Computed values

[a mean-field microkinetic model on rev-vdW-DF2 (worse than guessing on published processes)] thermal ALD of CuAl2 on Al-terminated θ-CuAl2(001) from [CuCl]3, then Al(CH3)3, then H2, doses: 10 Pa for 2 s then 100 Pa for 10 s then 100 Pa for 10 s, with 5 s purges (remark: this model missed its lab check; growth from the precursor alone may be false; saturation is unsure, as dense layers rebuild the surface; no growth of CuAl2, with solid C favoured; that may be false, as this functional puts deposition too far uphill; a gap in growth may be false, as a full layer can jam in the model): net Al growth per cycle at 200 °C = 0.00 atoms/nm², net Cu growth per cycle at 200 °C = 0.12 atoms/nm²
[a mean-field microkinetic model on rev-vdW-DF2 (worse than guessing on published processes)] three-step thermal ALD of Al3Ta with TaBr5, AlI3 and H2 pulses, in that order, on Al-terminated Al3Ta(110), doses: 10 Pa for 2 s then 100 Pa for 10 s then 100 Pa for 10 s, with 5 s purges (remark: this model missed its lab check; saturation is unsure, as dense layers rebuild the surface; no growth of Al3Ta, with solid Ta3I7 favoured; that may be false, as this functional puts deposition too far uphill): net Al growth per cycle at 200 °C = 0.00 atoms/nm², net Ta growth per cycle at 200 °C = 0.020 atoms/nm²
[a mean-field microkinetic model on rev-vdW-DF2 (worse than guessing on published processes)] TiF4/Al(CH3)2Cl/H2 thermal ALD process for TiAl on Al-terminated γ-TiAl(110), doses: 10 Pa for 2 s then 100 Pa for 10 s then 100 Pa for 10 s, with 5 s purges (remark: this model missed its lab check; saturation is unsure, as dense layers rebuild the surface; the cycles deposit an excess of the co-reactant's metal, with solid C favoured; the co-reactant alone keeps depositing its own metal): net Al growth per cycle at 400 °C = 18 atoms/nm², net Ti growth per cycle at 400 °C = 0.00 atoms/nm²
[a mean-field microkinetic model on optB88-vdW//rev-vdW-DF2 (worse than guessing on published processes)] thermal ALD of NiAl on Al/Ni-terminated NiAl(110) from NiCp(NO), then Al(CH3)2Cl, then H2, doses: 10 Pa for 2 s then 100 Pa for 10 s then 100 Pa for 10 s, with 5 s purges (remark: this model missed its lab check; the model has no sink for the precursor's carbon, so any that stays limits growth; saturation is unsure, as dense layers rebuild the surface; no growth of NiAl, with solid AlN favoured; that may be false, as this functional puts deposition too far uphill): net Al growth per cycle at 100 °C = 0.00 atoms/nm², net Ni growth per cycle at 100 °C = 0.00 atoms/nm²
[a mean-field microkinetic model on optB88-vdW//rev-vdW-DF2 (worse than guessing on published processes)] Al3Sc deposition by thermal ALD with successive Sc(C5H7O2)3, AlCl3 and H2 exposures on Al3Sc(111) (mixed Al/Sc termination), doses: 10 Pa for 2 s then 100 Pa for 10 s then 100 Pa for 10 s, with 5 s purges, acac: acetylacetonate (remark: this model missed its lab check; the model has no sink for the precursor's carbon, so any that stays limits growth; saturation is unsure, as dense layers rebuild the surface; no growth of Al3Sc, with solid Sc2O3 favoured; that may be false, as this functional puts deposition too far uphill; not yet steady): net Al growth per cycle at 200 °C = -0.047 atoms/nm², net Sc growth per cycle at 200 °C = 0.00 atoms/nm², net Al growth per cycle at 300 °C = -0.16 atoms/nm², net Sc growth per cycle at 300 °C = -0.053 atoms/nm²
[a mean-field microkinetic model on rev-vdW-DF2 (worse than guessing on published processes)] thermal ALD of RuAl on Al-terminated RuAl(100) from [RuCl2(CO)3]2, then AlH(CH3)2, doses: 10 Pa for 2 s then 100 Pa for 10 s, with 5 s purges (remark: this model missed its lab check; growth from the precursor alone may be false; the model has no sink for the precursor's carbon, so any that stays limits growth; some by-products' volatility is assumed; no growth of RuAl, with solid Al2O3 favoured; that may be false, as this functional puts deposition too far uphill; the co-reactant alone keeps depositing its own metal; not yet steady): net Al growth per cycle at 300 °C = 0.11 atoms/nm², net Ru growth per cycle at 300 °C = 0.00 atoms/nm²
[a mean-field microkinetic model on r2SCAN+rVV10//rev-vdW-DF2 (worse than guessing on published processes)] thermal ALD of IrAl on Al/Ir-terminated IrAl(110) from Ir(CH2CHCH2)(CO)3, then Al(CH3)3, doses: 10 Pa for 2 s then 100 Pa for 10 s, with 5 s purges (remark: this model missed its lab check; growth from the precursor alone may be false; the model has no sink for the precursor's carbon, so any that stays limits growth; no growth of IrAl, with solid C favoured; that may be false, as this functional puts deposition too far uphill; not yet steady): net Al growth per cycle at 300 °C = 0.0099 atoms/nm², net Ir growth per cycle at 300 °C = 0.13 atoms/nm²
[a mean-field microkinetic model on r2SCAN+rVV10//rev-vdW-DF2 (worse than guessing on published processes)] three-step thermal ALD of Al3Ti with TiI4, Al(CH3)3 and H2 pulses, in that order, on Al-terminated Al3Ti(110), doses: 10 Pa for 2 s then 100 Pa for 10 s then 100 Pa for 10 s, with 5 s purges (remark: this model missed its lab check; saturation is unsure, as dense layers rebuild the surface; etching, with solid TiC favoured; that may be false, as this functional puts deposition too far uphill; the amount may depend on the film's assumed reach; the co-reactant alone keeps depositing its own metal): net Al growth per cycle at 300 °C = -8.6 atoms/nm², net Ti growth per cycle at 300 °C = -2.9 atoms/nm²